First-principles data

CCsF5 (space group Amm2)
functional: r2SCAN shifted to the HSE06 gap
E_onset (direct absorption, α = 1/μm): 6.87 eV
theoretical onset–gap separation (E_onset − E_gap): 0.59 eV
E_onset (direct absorption, α = 10/μm): 8.99 eV
direct-transition absorption coefficient α(589 nm): 0.00 per μm
ideal solar cell efficiency η (thickness L = 0.5 μm, direct absorption): 0.0 %

HfS3Sr (space group R-3)
functional: r2SCAN+rVV10 shifted to the HSE06 gap
E_onset (direct absorption, α = 1/μm): 3.50 eV
theoretical onset–gap separation (E_onset − E_gap): 0.13 eV
E_onset (direct absorption, α = 10/μm): 3.55 eV
direct-transition absorption coefficient α(589 nm): 0.00 per μm
ideal solar cell efficiency η (thickness L = 0.5 μm, direct absorption): 1.2 %

O12P3SbTi (space group R3c)
functional: r2SCAN shifted to the HSE06 gap
E_onset (direct absorption, α = 1/μm): 4.73 eV
theoretical onset–gap separation (E_onset − E_gap): 0.21 eV
E_onset (direct absorption, α = 10/μm): 4.97 eV
direct-transition absorption coefficient α(589 nm): 0.00 per μm
ideal solar cell efficiency η (thickness L = 0.5 μm, direct absorption): 0.0 %

Cl4NaPu (space group P4/mmm)
functional: r2SCAN+rVV10 shifted to the HSE06 gap
E_onset (direct absorption, α = 1/μm): 3.32 eV
theoretical onset–gap separation (E_onset − E_gap): 0.23 eV
E_onset (direct absorption, α = 10/μm): 5.76 eV
direct-transition absorption coefficient α(589 nm): 0.00 per μm
ideal solar cell efficiency η (thickness L = 0.5 μm, direct absorption): 1.3 %